Computed values

We ran DFT (r2SCAN) on IrReAs4 (P21212, orthorhombic) and found that its magnetization M is 0.00 μB/atom.
We ran DFT (r2SCAN) on AgLaBaCl6 (P3, trigonal) and found that its high-frequency dielectric constant is 3.62.
We ran r2SCAN+rVV10 on marcasite RuP2 and found that its magnetization M is 0.00 μB/atom.
When filled skutterudite Os4LaP12 is calculated with PBEsol, at 300 K with vibrations, the atomic volume at 300 K with phonon contributions (PBEsol) is 15.55 Å3/atom.
When PbCdYb2 (P4/mmm, tetragonal) is calculated with BEEF-vdW, the volumetric mass density is 9.39 g/cc and the N(E_F) is 0.64 per eV per atom.
When K2PdPt (Pmma) is calculated with optB86b-vdW, the mean atomic volume is 30.8 Å3/atom.
When PbLi2O3 (C2/c, monoclinic) is calculated with DFT (r2SCAN), the hole effective mass in the heaviest direction is 4.887 m_e and the vertical energy spacing from the valence band edge to the next band below is 0.17 eV.
We ran r2SCAN+rVV10 on Sr4As2O (I4/mmm, tetragonal) and found that its static ε_r is 30.7.
We ran r2SCAN+rVV10 on Cu2Pt4Ir3 (P-3m1, trigonal) and found that its average 700–1350 nm optical absorption per particle volume for a small spherical nanoparticle in water is 1.8 μm² per μm³ and its average 400–700 nm optical absorption per particle volume for a small spherical nanoparticle in water is 10.6 μm² per μm³.
We ran r2SCAN+rVV10 on PbSnS3 (Pnma) and found that its volumetric mass density is 5.96 g/cc, its energy relative to competing phases is -17 meV/atom and its cohesive energy is 3.76 eV/atom. In the lab, it shows a density of 6.01 g/cm³ (orthorhombic, calculated from X-ray cell).
When HgRbAs (P63/mmc, hexagonal) is calculated with r2SCAN+rVV10, the magnetization M is 0.00 μB/atom.
When Nb2GeB2 (P-6m2, hexagonal) is calculated with anisotropic Eliashberg theory in PBEsol, the superconducting critical temperature T_c (anisotropic Migdal–Eliashberg) is 0.3 K.